DFT results

With r2SCAN meta-GGA, we obtain for La$_3$Rh$_2$Zn intermetallic (#123) a 11 component of the elastic stiffness tensor in Voigt notation of 122 GPa, a 12 component of the elastic stiffness tensor in Voigt notation of 59.9 GPa, a 13 component of the elastic stiffness tensor in Voigt notation of 48.4 GPa, a 33 component of the elastic stiffness tensor in Voigt notation of 91.5 GPa, a 44 component of the elastic stiffness tensor in Voigt notation of 2.7 GPa and a 66 component of the elastic stiffness tensor in Voigt notation of 16.7 GPa.